r2SCAN+rVV10 predicts that AmFrSe2 [R-3m, rhombohedral] has a volume of 34.5 Å³/atom.